## interstitial C near the interface of SiO2 on 4H-SiC(11-20), 1.3 Å into the amorphous SiO2 from interface 2, bonded to 1 C + 1 H + 1 O + 1 Si at charge +2, bonded to 1 O + 2 Si at charge -2
HSE06 results
remark: one site in one model; one charge is only metastable; includes a wider rearrangement of the stack; the defect moves or rebonds away from this site; this method missed its lab check; includes rebonding
mass-weighted distortion ΔQ (0/-2): 13.9 amu^½ Å

## monoclinic HfO2 (P21/c), N on O's site next to Zr on Hf's site, charge 0, spin 1/2, on the O site with 3 Hf at a mean 2.08 Å, about C1 symmetry, nucleus: O with 3 Hf at 2.14 to 2.26 Å and 1 Zr at 2.25 Å, 2.97 Å from the atom with the most spin
HSE06 results
remark: this charge is never the stable one
smallest-magnitude principal value of the ¹⁷O hyperfine tensor: -2.34 MHz
intermediate-magnitude principal value of the ¹⁷O hyperfine tensor: -2.39 MHz
¹⁷O A-tensor eigenvalue of largest magnitude: -9.70 MHz
core-polarization contribution to the ¹⁷O isotropic hyperfine coupling constant: 1.74 MHz

## gas-phase dissociative electron attachment e⁻ + Ru(allyl)Br(CO) → Ru(allyl)(CO) + Br⁻
CCSD(T)//ωB97X-D3(BJ) results
remark: not checked against measurements; some of this molecule's thresholds have a large triples correction
0 K thermochemical threshold energy: 0.35 eV

## NiGe (nickel germanide) (Pnma), MnP-type structure, axes b < a < c, in shear on (010) along [100], other stresses relaxed
r²SCAN results
min. phonon freq. (17.5% shear strain, small-supercell q-points, excl. Γ acoustic modes, imaginary if < 0): 2.07 THz

## near-interface V_S–Cl defect in an a-HfO₂/ML WS₂ stack, 1.5 Å into the monolayer WS2 from interface 1
HISS results
remark: one site in one model; includes a wider rearrangement of the stack; not checked against measurements
binding energy of Cl relative to a free Cl atom (positive if bound), charge state 0 before and after binding: 2.78 eV

## Rh (rhodium) (Fm-3m), substitutional Sc atom (Sc_Rh)
r²SCAN results
remark: not checked against measurements
E_sol(Sc) vs. bulk Sc: -2.31 eV

## aqueous cleavage of the Zr-O bond of Zr(OSiH₃)₂(OH)-OSiH₃ (a cluster model of a silicate of Zr) by acid hydrolysis with H₃O⁺, 3 further explicit waters, etchant at 1 mol/L, hydrolysis
r2SCAN-D4/SMD//B3LYP-D4 results
remark: this method missed its lab check; includes the metal's uptake of water; the metal may hold too few waters; forms with a further bridge, which can be much lower, were left out
complexation free energy at 25 °C (reactant complex minus separated reactants): -44.1 kJ/mol
transition-state Gibbs energy with respect to the separated reactants (Zr–O scission, 25 °C): 5.9 kJ/mol
free energy of the product complex with respect to the isolated reactants at 25 °C: -14.0 kJ/mol

## bare a-InGaZnO₄, surface O atom (bonded to 3 Zn, and to Hf of the adsorbate; 1.6 Å below the adsorbate-free surface's top heavy atom) beside the adsorbed product of the step Hf(NMe2)3* → Hf(NMe2)2* + NMe2* (earlier: Hf(NMe2)4 dissociates at its bond to NMe2), coverage 0.86 per nm²
HSE06 ΔSCF on r2SCAN+rVV10 geometries results
remark: its lab check passed, but had no case like this; one small patch, and a learned potential made the glass; the product may have lower forms
O 1s core-level binding energy (CLBE, from the surface's pre-adsorption vacuum level, aligned to one measured peak): 535.92 eV
O 1s chemical shift referenced to the substrate's own O 1s line: -0.13 eV

## amorphous Al2O3 on amorphous InGaZnO4, In atom (bonded to 5 O at 2.06 to 2.22 Å; 3.3 Å from the defect's centre; 1.3 Å into the amorphous InGaZnO4 from the interface) at an O vacancy with added S (charge +2; 0.7 Å into the amorphous InGaZnO4 from the interface) in a stack
PBEsol ΔSCF on HSE06 geometries results
remark: atoms' shifts narrowly missed their lab check; one small model of the interface; includes a wider rearrangement of the stack; atoms move off their sites
In 3d core-level shift with respect to the mean binding energy in the interior of a-InGaZnO₄ without the defect: 0.73 eV
indium 3d chemical shift excluding final-state screening, referred to the average photoemission line inside the amorphous InGaZnO₄ film without the defect: 0.68 eV
In 3d CLS, screening part (ref. mean line inside defect-free a-InGaZnO₄): 0.05 eV

## reaction Cu(hfac)(cod)* → Cu(cyclo[CH2CH2CHCHCH2CHCHCH])(hfac)* + H* on Al-terminated θ-CuAl2(001) precovered with 21.9 Cu per nm², 1.83 nm² cell, cod: 1,5-cyclooctadiene, hfac: hexafluoroacetylacetonate
rev-vdW-DF2 results
remark: the barrier may be far too high, as the path may not begin at the reactant's lowest pose; counts from the reactant's rearranged layer; the top may be too high, as its layer is in a higher form than the reactant's; the layer is metastable
d(C–H) at the transition state for the bond being cleaved: 1.66 angstrom
ν_imag of the transition state (magnitude, slab frozen): 820 1/cm
net Bader charge of the adsorbate at the transition state: -0.75 e
ΔZPE‡ (forward): -0.18 eV

## rhodium cluster (6 atoms) on SiO₂ (α-cristobalite, (101) surface, 4.9 NH₂ per nm²), lowest flat-lying form
r2SCAN+rVV10 results
remark: may include a change of the surface itself; the surface is metastable, as it has a lower form; the flat form isn't level
d_min(Rh-Rh) in the cluster: 2.36 angstrom
shortest bond length to surface N: 1.98 angstrom
Bader net charge on the supported cluster (positive = electron-deficient): -0.17 e
net spin magnetization of the cluster by Hirshfeld partitioning: 2.0 μ_B
cluster–support adhesion energy, E_adh (gas-phase cluster fixed in the adsorbed geometry as reference, positive for binding): 3.80 eV

## monoclinic ZrO2 (P21/c), La on Zr's site next to Ta on Zr's site, charge -1, spin 1/2, about C1 symmetry, nucleus: O with 1 Zr at 2.02 Å, 1 Ta at 2.03 Å and 1 La at 2.41 Å, 2.03 Å from the atom with the most spin
PBEsol on HSE06 geometries results
isotropic hyperfine parameter a for ¹⁷O: 4.75 MHz
¹⁷O dipolar hyperfine coupling T (A∥ = a_iso + 2T): -1.76 MHz
e²qQ/h for ¹⁷O: -1.69 MHz
N↑ − N↓ in the atom's Voronoi cell: 0.030 electrons